DFT results

Crystal & Space group & Case & Method & Remark & Result \\
\hline
Ce-alloyed polar Pca2₁ ZrO₂ with Ce on 12.5% of cation sites & - & (001) film, 0% biaxial strain, Zr₂₈Ce₄O₆₄ SQS cell, homogeneous polarization switching via the tetragonal phase & r²SCAN & not checked against measurements & ferroelectric switching barrier 25.7 meV per formula unit; energy of the switched state relative to the initial state, with the dopant sites unchanged 3.0 meV per formula unit; spontaneous polarization P_s (half the switched charge along c) 45.6 μC/cm2 \\
free-standing HfO₂ slab (parent phase: tetragonal P42/nmc, orientation: (112), cation layers: 8) & - & indexing cell: 3.6 × 3.6 × 5.2 Å, adsorbate: O (as peroxide), coverage per face: 3 O per 36 Å² cell & r2SCAN+rVV10 & not checked against measurements; it may have no barrier to the lower form; only metastable & relative change in interlayer spacing from the bulk value for cation layers 2 and 3 (layer 1 at the surface, mean of the two faces) 1.1 %; relative change in interlayer spacing from the bulk value for cation layers 3 and 4 (layer 1 at the surface, mean of the two faces) 4.0 %; relative change in interlayer spacing from the bulk value for cation layers 4 and 5 (layer 1 at the surface, mean of the two faces) -4.1 % \\
bare wurtzite ZnO(10-10) & - & C atom (in C2H6N; bonded to 3 H and N; one of 2 alike) of the adsorbed product of the step Sn(NMe2)4 → Sn(NMe2)3* + NMe2*, coverage 0.75 per nm² & HSE06 ΔSCF on r2SCAN+rVV10 geometries & not checked against measurements; the product may have lower forms & C 1s core-electron binding energy shift (ΔCEBE) relative to C attached to 3 H and one N in gaseous Sn(N(CH3)2)4 -0.86 eV \\
otherwise adsorbate-free β2(2×4) GaAs(001) & - & reaction PH2* + H* → PH* + H2(g) (elimination from an adsorbed fragment; the group's H leaves with the other site's H) at a threefold atom at the trench's edge and the dimer atom that it bears (Ga-PH2 and As-H), 2.55 nm² slab cell & transition-state theory on r2SCAN+rVV10 & not checked against measurements & log10 k (k in s⁻¹) at 400 °C -3.1; log10 k (k in s⁻¹) at 550 °C -0.2; log10 k (k in s⁻¹) at 700 °C 1.9 \\
monoclinic Ga₂O₃ & - & Be-Mg pair (Be_Ga–Mg_Ga), charge -1, spin 1/2, on the Ga site with 4 O at a mean 1.84 Å and the Ga site with 6 O at a mean 2.00 Å, about C1 symmetry, nucleus: Ga with 4 O at 1.81 to 1.91 Å, 1.91 Å from the atom with the most spin & PBEsol on HSE06 geometries & - & C_Q(⁶⁹Ga) 24.2 MHz; N↑ − N↓ in the atom's Voronoi cell -0.005 electrons \\
hexagonal La₂O₃ & P-3m1 & H-O pair (Hᵢ–Oᵢ), charge +1, at a 6-fold site of O, C1 symmetry, local vibrational mode: the 2nd highest of 4, a bend or wag of H across its bond to O & PBEsol at r2SCAN's lattice & - & harmonic frequency ω 1132 cm⁻¹ \\
HfZrO₄ & Pc & C-W pair (C_O–W_Hf), polar orthorhombic phase, Hf and Zr in alternate (001) planes, charge +1, spin 1/2, on the O site with 2 Hf and 1 Zr at a mean 2.11 Å, about C1 symmetry, nucleus: C with 1 W at 1.85 Å, 1 Hf at 2.36 Å and 1 Zr at 2.36 Å, part of the defect and with the most spin & PBEsol on HSE06 geometries & this charge is never the stable one & isotropic ¹³C hyperfine coupling constant 28.6 MHz; anisotropic ¹³C HFC A_aniso (A∥ = A_iso + 2A_aniso) 39.9 MHz; N↑ − N↓ in the atom's Voronoi cell 0.478 electrons \\
ZnO (P63mc) with Ti on 6.25% of the Zn sites (2.6×10²¹ cm⁻³) & - & periodic array of neutral dopants, at the undoped r2SCAN lattice, site symmetry m, no spin-orbit coupling & HSE06 on r2SCAN geometries & not checked against measurements; another form is close in energy, and other methods may prefer it & E_V(doped) − E_V(undoped) with the host cores aligned -0.039 eV; spectral weight retained by the valence band edge 75 %; Ti character of the VBM 0.2 %; change in CBM energy due to doping, with the host atom cores as reference -0.226 eV; Bloch character retained by the conduction band edge 96 %; fraction of the conduction band edge state on titanium 1.8 % \\
one V atom on suspended single-layer 1H-MoTe₂ with one O substituting for Te on the upper side & - & at the preferred binding site & r2SCAN+rVV10 & - & out-of-plane position relative to the sheet center plane 0.00 angstrom; Bader partial charge of vanadium 1.08 e; Hirshfeld-partitioned spin magnetization on V 0.75 μ_B; total magnetisation 1 μ_B; minimum V–O distance 2.10 angstrom; minimum V–Mo distance 2.47 angstrom \\
Be-doped InSb (F-43m, 4.5×10²⁰ cm⁻³, 3.12% of In sites substituted) & - & neutral dopants in a periodic supercell, lattice constants fixed at the undoped r2SCAN+rVV10 values, without SOC & r²SCAN & not checked against measurements & E_V(doped) − E_V(undoped) with the host cores aligned 0.027 eV; spectral weight retained by the valence band edge 98 %; Be character of the VBM 0.3 %; change in CBM energy due to doping, with the host atom cores as reference 0.058 eV; Bloch character retained by the conduction band edge 99 %; fraction of the conduction band edge state on beryllium 0.9 % \\
gaseous LaCl3(CO) & - & name: carbonyltrichlorolanthanum & ωB97M-V//ωB97X-D3(BJ) & - & C-centred 2p character of the orbital holding the additional electron in the structurally relaxed anion 47 %; O-centred 2p character of the orbital holding the additional electron in the structurally relaxed anion 21 %; La-centred 5d character of the orbital holding the additional electron in the structurally relaxed anion 21 %; proportion of the additional electron's orbital in the relaxed negative ion not described by the free atoms' occupied shells 8 %; RMS orbital radius of the additional electron in the relaxed negative ion 1.8 angstrom \\
otherwise H-terminated Si(110) & - & band of the antisymmetric Ge-H stretch of GeH3 bonded to Si (one mode per cell) at the reacting site after the step Ge2H6(g) → GeH3* + GeH3* (at two bonded surface atoms (bare Si and bare Ge)), lateral cell size 1.3 nm² & GGA-PBEsol & the product may have lower forms & harmonic frequency ω 2067 cm⁻¹ \\
HCHO* dissociation to CH₂* + O* on CO/Rh(111) with 9.9 CO species/nm² & - & simulation cell of 1.01 nm² in the surface plane & r2SCAN+rVV10//rev-vdW-DF2 & the same calculation in rev-vdW-DF2 missed its lab check on clean surfaces' barriers; the slab's lower magnetic state isn't used & intrinsic activation energy of the surface step, from the adsorbed reactant 1.50 eV; reverse reaction barrier with respect to separately adsorbed products 1.28 eV; apparent activation energy relative to the gas-phase reactant 0.46 eV; E_TS(covered) − E_TS(clean), both relative to the gas phase 0.71 eV \\
ZrSiO₄ in non-crystalline form & - & reaction Si-O + NH3 → Si-NH2 + H-O of one molecule with one Si-O bond, for cleavage of one 1.68 Å bond chosen for its low final-state energy, with attack on Si bound to 4 O and the leaving O bridging 1 Si and 2 Zr at 101° and 129° to the cleaved bond & PBE0-D3(BJ) on r2SCAN+rVV10 geometries & not checked against measurements; a learned potential made the glass; other bonds change too; the search is unsure in glasses with a metal & encounter complex energy relative to the infinitely separated molecule and glass -1.23 eV \\
zinc-blende BP & - & La atom occupying a B lattice site, charge state +1, 1 unpaired electron, off-center La & GGA-PBEsol & rough, as its electronic state depends on the k-points; sensitive to a small gap between the defect's levels & on-site IFC of La (softest axis) 8.2 eV/Å²; on-site IFC of La (intermediate axis) 16.8 eV/Å²; on-site force constant of La along the stiffest direction 21.8 eV/Å² \\
bare Cu(110) & - & N atom (in H3N2; bonded to H and N, and to 2 Cu of the surface) of the adsorbed product of the step N2H4 → NHNH2* + H* (N2H4 dissociates at a bond to H), coverage 0.93 per nm² & RPBE ΔSCF on r2SCAN+rVV10 geometries & the product may have lower forms & binding energy of the N 1s photoemission line (zero at the Fermi level, calibrated using one measured line) 398.79 eV \\
gaseous IrCp(CO)(thf)⁺ & - & doublet, cation of: carbonyl(cyclopentadienyl)(tetrahydrofuran)iridium & ωB97X-D3(BJ) & - & Ir Hirshfeld charge 0.21 e; Hirshfeld charge on the Cp ligand 0.33 e; CO ligand charge (Hirshfeld) 0.07 e; HPA charge on the THF ligand 0.38 e; Hirshfeld spin population on the Ir atom 0.58; Hirshfeld spin population of the cyclopentadienyl (Cp) group 0.27 \\
Q³ α-cristobalite SiO₂(101) surface (4.9 SiOH nm⁻²) & - & band of the antisymmetric C-H stretch of CH3 bonded to C (8 modes per cell) at the reacting site after the step O-SiMe3* + [AlMe2(OiPr)]2 → O-Al2Me3(OiPr)2* + SiMe4 (earlier: SiMe3(NMe2) binds at O-H and loses NMe2 as HNMe2), lateral cell size 1.6 nm² & rev-vdW-DF2 & such values missed their lab check in r2SCAN+rVV10; the product may have lower forms & intensity-weighted mean harmonic frequency 3018 cm⁻¹ \\
Al replacing Ga near the interface between pseudomorphic Al₀.₂₅Ga₀.₇₅N and the GaN(0001) substrate & - & GaN side of interface 1, the Ga-face (0001) of GaN facing Al₀.₂₅Ga₀.₇₅N, 6.2 Å in, 4 N neighbours & HSE06 & one site in one model; shallow levels aren't counted & lowest-energy charge state over the entire GaN bandgap 0.00 e \\
ZnO (P63mc) with Lu on 1.39% of the Zn sites (5.9×10²⁰ cm⁻³) & - & periodic array of neutral dopants, at the undoped r2SCAN lattice, no spin-orbit coupling & r²SCAN & not checked against measurements & energy of the lowest VBM-derived level in the doped crystal relative to the undoped VBM -0.264 eV; VBM spectral weight (lowest split component) 11 %; shift of the second-lowest VBM sublevel (doped − undoped) 0.012 eV; VBM spectral weight (second split component from the bottom) 85 % \\
Ge & - & C-N pair (C_Ge–N_Ge), at the measured lattice, charge 0, spin 1/2, about C3v symmetry, nucleus: Ge with 1 C at 1.99 Å and 3 Ge at 2.47 to 2.50 Å, 1.99 Å from the atom with the most spin, mean of 3 alike & DD-PBE0 on HSE06 geometries & - & N↑ − N↓ in the atom's Voronoi cell -0.001 electrons \\
Pca2₁ HfO₂ with Ca on 3.12% and W on 3.12% of the cation sites & - & fully relaxed, one Hf₃₀CaWO₆₄ SQS, uniform switching through the tetragonal P4_2/nmc structure & r2SCAN+rVV10 & not checked against measurements & energy of the switched state relative to the initial state, with the dopant sites unchanged -3.5 meV per formula unit; spontaneous polarization P_s (half the switched charge along c) 53.4 μC/cm2 \\
cubic Co & Fm-3m & [100] tensile deformation with full transverse and shear relaxation & GGA-PBEsol & past the first instability in PBEsol & total magnetic moment of the 1-atom cell at a tensile strain of 30% 1.8 μ_B; total magnetic moment of the 1-atom cell at a tensile strain of 32.5% 1.81 μ_B; total magnetic moment of the 1-atom cell at a tensile strain of 35% 1.81 μ_B; total magnetic moment of the 1-atom cell at a tensile strain of 37.5% 1.83 μ_B; total magnetic moment of the 1-atom cell at a tensile strain of 40% 1.84 μ_B; total magnetic moment of the 1-atom cell at a tensile strain of 42.5% 1.85 μ_B \\
reaction AlCpCl2* → AlCl2* + (Cp)* on Al-terminated NiAl(100) & - & - & optB88-vdW//rev-vdW-DF2 & this method puts whole depositions too far uphill; an adsorbate's ring lies on the surface, and has nearly left its metal & ΔE of reaction with adsorbates at infinite separation -0.36 eV \\